Task: estimate the HSE06 result for a sheet of BiI₃.
Answer: electron affinity (EA) 3.94 eV

Q: What does PBE give for a sheet of ordered Hg₀.₅Zn₀.₅Br₂ (in the unit cell of HgZnCl₄)?
A: The electron affinity (EA) is 4.54 eV.

Task: estimate the r2SCAN+rVV10 result for a sheet of Hf₂ZrS₂Se₄ (uniaxial strain of +1.5% in the sheet plane, transverse to the shortest primitive vector) (remark: doubtful).
Answer: electron affinity (EA) 4.98 eV

Task: estimate the BLYP result for a sheet of Hf₃SnSSe₇.
Answer: electron affinity (EA) 5.25 eV

Task: estimate the revPBE result for a sheet of ZrTe₂O₈.
Answer: electron affinity (EA) 6.28 eV

Task: estimate the HSE06 result for a sheet of PtSe₂.
Answer: electron affinity (EA) 4.22 eV

Q: What does PBEsol give for a sheet of ordered Sn₀.₅Ge₀.₅Se₁.₂₅S₀.₇₅ (-2.4% in-plane biaxial strain) (remark: doubtful)?
A: The electron affinity (EA) is 5.53 eV.

Task: estimate the r²SCAN result for a sheet of MoS2.
Answer: electron affinity (EA) 4.39 eV

Q: What does HSE06@PBE give for a sheet of Sn₂SbPCl₂ (in the unit cell of Sn₂AsPCl₂) (remark: doubtful)?
A: The electron affinity (EA) is 3.62 eV.

Task: estimate the HSE06@PBE result for a sheet of ordered Sn₀.₅Ge₀.₅Bi₂Te₄ (uniaxial strain of +3% in the sheet plane, transverse to the shortest primitive vector).
Answer: electron affinity (EA) 4.39 eV

Q: What does PBEsol+D3(BJ) give for a sheet of Na₂H₆SnS₆?
A: The electron affinity (EA) is 2.95 eV.

Q: What does PBEsol give for a sheet of AlN (+1.6% uniaxial strain along a shortest lattice vector)?
A: The electron affinity (EA) is 2.48 eV.

Q: What does PBE0@PBE give for a sheet of Sb₂SeTe₂ (uniaxial strain εxx = +1.5%, x ∥ shortest lattice vector) (remark: doubtful)?
A: The electron affinity (EA) is 3.89 eV.

Task: estimate the optB88-vdW result for a sheet of InSbSeTe2 (on the lattice of BiSbSeTe2) (remark: doubtful).
Answer: electron affinity (EA) 5.05 eV

Task: estimate the PBE result for a sheet of PbO.
Answer: electron affinity (EA) 1.98 eV

Q: What does MS2 give for a sheet of WSSe (-1.5% biaxial strain in its plane) (remark: doubtful)?
A: The electron affinity (EA) is 3.99 eV.